{"formula": "V4AgAuS8", "sg": "#8", "case": "external pressure of 4.5 GPa", "xc": "rSCAN", "average DOS within approximately ±0.4 eV of the Fermi level [states/eV per atom]": 0.555}